First-principles data

Bi2AlScO6 [Cm] / sX-LDA (remark: doubtful: it includes the strain energy of another functional's geometry) / energy of mixing from ScBiO3 and AlBiO3 in the C2/m structure 26.93 meV/atom